DFT results

According to DFT (PBEsol), MnZnTe2 (R-3m) (+2.4% uniaxial strain along [0001]) has an average transverse strain of -1.019 %.
According to MACE-MPA-0 (machine-learned potential), WMo (Cmmm) (+0.5% uniaxial strain along [001]) has an average volume per atom of 15.9 Å³/atom.
According to rev-vdW-DF2, InB2N2Sb (P3m1) has a density of states N(E) averaged over approximately EF ± 0.2 eV of 0.129 states/eV per atom.
According to PBE+D3(BJ), Cu2ZnGeTe4 (I-42m) (+2.4% biaxial strain in the (001) plane) has a calculated E_gap of 0.00 eV.